Calculated properties

Formula; Symmetry; Case; Theory; Remark; Result
clean Mo(110) surface after uptake of 21.5 F atoms/nm²; -; removal of one surface atom as MoF4(g), 0.84 nm^2 surface supercell; RPBE//r2SCAN+rVV10; "not checked against measurements; a rebuilt layer, which a real surface needn't reach; an upper bound"; removal energy (at the easiest site found, with any ligands taken from the surface) 1.60 eV
amorphous phase of In-Ga-Zn-O with 2:1:2 cation stoichiometry; -; O atom (neighbours Zn at 1.85 Å (which has 4 O), Zn at 1.90 Å (4 O), In at 2.11 Å (5 O)), no defects, quench #4, broadening = 1 eV, energy calibrated to expt. ZnO peak; r2SCAN with half a core hole; "such values missed their lab check; a learned potential made the glass"; "onset of the O K-edge absorption (where the cross-section reaches 0.25 Mb) 531.52 eV; centroid of the O K-edge absorption (over 528 to 548 eV) 538.60 eV; peak energy of the O K-edge absorption (1st of 2 peaks) 534.7 eV; peak energy of the O K-edge absorption (2nd of 2 peaks) 537.2 eV"
IrAl; Pm-3m; slip by 1/2[1-11] on (110), under 3% compressive strain along the plane's normal, counting the work against that constant stress; LDA on r2SCAN geometries; "not checked against measurements; the energy rises all the way to the end"; unstable stacking fault energy (relaxed only along the normal) 1847 mJ/m²
splitting of chemisorbed SiCl3F into adsorbed SiCl2F and a chlorine adatom on Si-terminated Mo3Si(110); -; -; harmonic transition-state theory on RPBE//rev-vdW-DF2; DFT didn't follow the whole path; "log10 of the backward rate constant in s⁻¹ (300 °C, per site at unit coverages) 1.0; log10 of the reaction probability per collision from the gas (300 °C) -11.9"
initially bare Si0.5Ge0.5(100), with buckled dimers (p(2×2)), after adsorbing 8.2 Br per nm²; -; reaction HBr(g) → Br(surface) + 1/2 H2(g), 1.23 nm^2 surface supercell; HSE06//r2SCAN+rVV10; "r2SCAN+rVV10 missed its lab check on metals; a rebuilt layer, which a real surface needn't reach; one random arrangement of the alloy"; mean reaction energy (from zero up to this coverage) -1.11 eV
NbSi2; P6222; substrate-free layer, 0.44 nm thick, parallel to the (0001) plane, 2 atomic layers thick, [10-10] transport direction, T = 300 K; RPBE on rescaled r2SCAN geometries; not checked against measurements; "ballistic conductance per width 4.51 G₀/nm; ballistic conductance per cross-sectional area 0.789 ×10¹⁵ S/m²; ratio to the bulk's ballistic conductance per area 2.31; ratio to the bulk's conductivity (at the same constant relaxation time) 3.15"
underdense amorphous InGaZnO4 of density 5.24 g/cm³; -; "Ga atom (bonded to 4 O; 3.37 Å from the defect) at an O vacancy holding one H (charge -1; as H on metal; the missing O was bonded to 2 In and 2 Zn; nearest metals Zn at 2.1 Å, In at 2.2 Å, In at 2.3 Å, Zn at 2.3 Å and Ga at 3.4 Å)"; r²SCAN; "such values missed their lab check; a learned potential made the glass; it may ionize in a larger cell; metals trap two of the electrons, and in HSE06 such forms are almost never as stable as charge +1"; "quadrupole coupling C_Q of ⁷¹Ga 17.1 MHz; field-gradient asymmetry η 0.29"
amorphous phase of In-Ga-Zn-O with 2:1:1 cation stoichiometry; -; O atom (bonded to 1 In, 1 Ga and 1 Zn at 1.79 to 2.15 Å), pristine structure from quench run 5; LAK on r2SCAN geometries; "such values missed their lab check; a learned potential made the glass"; quadrupole coupling C_Q of ¹⁷O 4.05 MHz